First-principles data

- CaV2O6 in C2/m: DD-r²SCANH energy by which the lowest direct gap exceeds the band gap with the DD-r2SCANH functional 0.04 eV